PtSnF6 (space group No. 12) by r2SCAN+rVV10 => vertical distance between the top and bottom atoms of a layer 3.00 Å, interlayer distance in the bulk crystal 4.21 Å, shortest distance between atoms in adjacent layers 2.76 Å
CsTbZnSe3 (space group No. 63), aluminum-for-zinc substitution (Al_Zn), in the growth environment that most promotes this defect by r2SCAN+rVV10 with HSE06 band edges (remark: further charges may be stable) => defect formation energy at the valence band maximum (q = +1) -1.52 eV, defect formation energy at the valence band maximum (q = -1) 4.14 eV
BiSnSbO6 (space group No. 163), nitrogen-for-oxygen substitution (N_O) by r2SCAN with HSE06 band edges => ZPL (e⁻ capture at q = 0) 2.24 eV, Franck–Condon relaxation energy on electron trapping by the 0 charge state 1.03 eV, mean energy of the phonons coupled to electron capture by a center of charge 0 46 meV, Huang–Rhys factor (lower bound) for electron capture in the 0 charge state 22.6, classical energy barrier to non-radiative electron capture by the defect in charge state 0 0.35 eV, emission peak energy for radiative electron capture in charge state 0 1.21 eV
cubic CaF2, sodium–oxygen complex (Na_Ca–O_F) by HSE06 hybrid DFT (remark: the host may rearrange around Na_Ca–O_F(+1)) => transition level ε(+2/+1) measured from the VBM 0.78 eV, transition level ε(+2/+1) measured down from the CBM 8.68 eV
UH8C14O6 (111) (space group No. 12), outermost layer O, subsurface H, from the bulk band edges by HSE06 hybrid DFT => conduction band minimum below the vacuum level 4.21 eV
AgCuZnSiTe4 (space group I-4), (101) surface, ending in half a plane of Zn over Te, from the bulk band edges by HSE06 hybrid DFT => conduction band minimum below the vacuum level 4.35 eV
BaPdTeO6 (space group P312), interstitial Te by HSE06 hybrid DFT (remark: further charges may be stable) => transition level ε(+1/0) measured from the VBM 2.26 eV, transition level ε(+1/0) measured down from the CBM 1.05 eV
bromellite (BeO), lithium–hydrogen complex (Li_Be–H_i) by HSE06 hybrid DFT => metastable transition level ε(0/-1) measured from the VBM 7.15 eV, metastable transition level ε(0/-1) measured down from the CBM 2.43 eV, metastable transition level ε(-1/-2) measured from the VBM 5.47 eV, metastable transition level ε(-1/-2) measured down from the CBM 4.11 eV
YAu2GaAl (112) (space group No. 129), outermost layer AuGa, subsurface Y2Au2Al2 by r2SCAN meta-GGA => surface energy σ 1.13 J/m2
MnS2O6F2 (space group No. 147) by r2SCAN+U+rVV10 => calculated band gap of the monolayer 5.49 eV, calculated monolayer direct band gap 5.56 eV
Sr2BiV3O11 (space group No. 2) by r2SCAN with HSE06 band edges => p-type Fermi-level pinning energy relative to the valence band maximum 1.86 eV, n-type Fermi-level limit below the conduction band edge 0.87 eV
Sc2Te1.125S1.875 (space group Fddd), random alloy by r2SCAN+rVV10 => enthalpy of formation -1.87 eV atom⁻¹